1. Ge3 La1 Rh1 (I4mm, tetragonal), (100) face, d_slab = 4.4 Å: PET-OMAD-S (machine-learned potential) surface energy 0.99 J/m2
2. cubic rhenium trioxide, Ta substituting for Re, Ta doping level: 25%: WC (remark: doubtful) near-Fermi-level density of states (DOS, window half-width ≈ 0.4 eV) 0.191 states/eV per atom
3. Ge3 Si1 (P-4m2, tetragonal), In substituting for Si, 1 of 8 replaced: DFT (PBE) cell parameter a 4.048 Å, lattice parameter c 5.711 Å, average distance from the dopant site to its 4 nearest neighbors 2.600 Å, change in average atomic volume 1.869 %
4. Ga3 Te4 (Fd-3m, cubic): SCAN near-Fermi-level density of states (DOS, window half-width ≈ 0.4 eV) 0.288 states/eV per atom
5. C4 Hf1 Nb2 V1 (R3m, rhombohedral), (11-20) face, d_slab = 6.3 Å: PET-MAD-S 1.6 (machine-learned potential) surface energy 3.37 J/m2
6. monoclinic hafnium oxide, (010) face, d_slab = 5.2 Å: AM05 (remark: doubtful: it includes the strain energy of another functional's geometry) surface energy 2.52 J/m2
7. Ge1 O4 Si1 (I-4m2, tetragonal): MACE-MPA-0 (machine-learned potential) volume 19.2 Å³ per atom
8. Ge1 N4 Si2 (P2_1/m, monoclinic), (010) face, d_slab = 5.9 Å: hybrid DFT (HSE06) conduction band minimum below the vacuum level 4.06 eV
9. Al3GaP4 (P-43m), neutral P-on-Ga antisite, 32-atom cell: HSE06@PBE calculated maximum bandgap in the neighbourhood of the Fermi energy 1.068 eV, calculated E_gap (HOMO-LUMO) 0.578 eV
10. As1 Be1 P1 Pb1 (R3m, rhombohedral): DFT (r2SCAN) calculated band gap 0.00 eV
11. Au2 Ba1 (P6/mmm, hexagonal), neutral Au vacancy defect, Ba-rich limit, 36-atom supercell: DFT (PBEsol) formation enthalpy -0.13 eV
12. cerussite (lead carbonate) (Pnma, orthorhombic), (001) face, d_slab = 4.3 Å: HSE06@PBE calculated E_g (direct) 5.076 eV [experimental value: bulk PbCO3 (Pnma): band gap = 4.4 eV]